Simulation summary

Si(111) surface with each topmost Si atom bonded to one Br atom, etch step (*Si)3SiBr + HF(g) → (*Si)3SiF + HBr(g) (HF replacing Br), cell area 1.15 nm²
functional: transition-state theory on RPBE//r2SCAN+rVV10
remark: r2SCAN+rVV10 missed its lab check on barriers; a higher saddle may lie on the way
log10 reaction rate (s⁻¹ per free site, from gas, 1 Torr, 25 °C): -30.1
log10 reaction rate (s⁻¹ per free site, from gas, 1 Torr, 250 °C): -16.1
log10 reaction rate (s⁻¹ per free site, from gas, 1 Torr, 600 °C): -8.5

α-cristobalite SiO2(101) with 4.9 single silanols per nm², reaction O-AlMe2* + H → O-AlMe(CH2)* + H2 (hydrogen abstraction by a radical; following O-H* + AlMe3 → O-AlMe2* + CH4; the grafted Al is bonded to one O and one OH of the surface), 1.63 nm² cell
functional: transition-state theory on rev-vdW-DF2//r2SCAN+rVV10
remark: not checked against measurements
base-10 logarithm of the per-site rate (s⁻¹, per free site) of barrier crossing from the gas at 1 Torr and 100 °C: 5.6
base-10 logarithm of the per-site rate (s⁻¹, per free site) of barrier crossing from the gas at 1 Torr and 200 °C: 5.5
base-10 logarithm of the per-site rate (s⁻¹, per free site) of barrier crossing from the gas at 1 Torr and 300 °C: 5.5
base-10 logarithm of the per-site rate (s⁻¹, per free site) of barrier crossing from the gas at 1 Torr and 400 °C: 5.4